Formula	Symmetry	Functional	Remark	K0 [GPa]	experimental value
monoclinic Ca3Nb2O8	No. 12	PBEsol	-	90	-
InGaSb2	P3m1	PBEsol	-	46	-
tetragonal Lu6O2Pb3	No. 139	MACE-MPA-0 (machine-learned potential)	-	58	-
tetragonal BCu2GaS4	No. 82	r2SCAN	-	103	-
cubic Cu2Sr	No. 227	PBEsol	-	58	-
KNa2As	Pmmn	PET-OMat-S (machine-learned potential)	-	15	-
triclinic Bi2CaMgN6Zn2	No. 1	PBEsol	-	111	-
rhombohedral F6FeFr	No. 166	HSE03	-	11	-
cubic KNaTe	No. 216	SevenNet-0 (machine-learned potential)	-	15	-
hcp Ca	P63/mmc	PBEsol	-	18	Ca (Fm-3m): bulk modulus = 17.16 GPa (298 K)
tetragonal CaEu5Ga2Zn4	No. 139	PBEsol	-	41	-
SrMg2O3	Immm	PET-OMAD-S (machine-learned potential)	-	119	-
trigonal BeSSe3Zn3	No. 156	PBEsol	-	71	-
orthorhombic SiZn3	No. 65	BEEF-vdW	-	67	-
tetragonal AgLa3N3	No. 123	PBEsol	-	120	-
hexagonal CHf2Sb	No. 194	SevenNet-l3i5 (machine-learned potential)	doubtful: it relaxed to a cell whose proportions differ from the given one's by over 8%	137	-